[RPBE + transition-state theory with a kT/h prefactor] near-interface Si dangling bond with three C back-bonds at SiO2/4H-SiC(11-20), 0.8 Å into the 4H-SiC from interface 2, total charge 0, reaction: Si-H → bare Si + H in a nearby bond (remark: one path at one site in one model; the bonds that change differ from those named; an end point may not be fully relaxed; a higher saddle may be missing; more than one step, with one saddle converged; the same calculation in HSE06 missed its lab check): log10 of the zero-point-corrected forward rate per second (at 125 °C) = -36.8, log10 of the zero-point-corrected forward rate per second (at 400 °C) = -16.3
[HISS + transition-state theory with a kT/h prefactor] near-interface Si dangling bond with two Si and one O back-bonds at SiO2 on Si-strained Si0.75Ge0.25(001), 0.7 Å into the Si0.75Ge0.25 from interface 2, total charge 0, reaction: Si• + H2 → Si-H + H (remark: one path at one site in one model; the released atom ends up bonded, not free; the same calculation in HSE06 missed its lab check): log10 of the zero-point-corrected forward rate per second (at 125 °C) = 6.7, log10 of the zero-point-corrected forward rate per second (at 400 °C) = 9.5, log10 of the zero-point-corrected reverse rate per second (at 125 °C) = 7.0, log10 of the zero-point-corrected reverse rate per second (at 400 °C) = 9.6